Simulation summary

compound  case  method  remark  result
amorphous In-Ga-Zn-O (In:Ga:Zn = 1:3:6)  Zn atom (neighbours O at 1.93, 2.00 and 2.05 Å; H at 1.66 Å; nearest metal Zn at 2.92 Å; 1.66 Å from the defect) at an O vacancy holding two H (charge 0; as two H on metals; the missing O was bonded to 4 Zn; nearest metals Zn at 1.8 Å, Zn at 2.1 Å, Zn at 2.4 Å, Zn at 2.8 Å and Ga at 3.4 Å)  r²SCAN  such values missed their lab check; a learned potential made the glass  ⁶⁷Zn quadrupole coupling C_Q (eQV_zz/h) -13.1 MHz; EFG tensor asymmetry 0.40
amorphous gallium-zinc oxide (1:1 Ga:Zn)  O atom (bonded to 1 Ga and 3 Zn; to 1 Ga and 2 Zn without the defect; 2.52 Å from the defect) at interstitial H (charge -1; as H on metal; nearest metals Zn at 1.7 Å, Zn at 1.7 Å, Ga at 2.6 Å, Ga at 3.0 Å and Zn at 3.4 Å)  r²SCAN  such values missed their lab check; a learned potential made the glass; the structure isn't a minimum in HSE06; usually not the lowest form at this charge  ¹⁷O quadrupolar coupling constant C_Q 2.46 MHz; EFG tensor asymmetry 0.78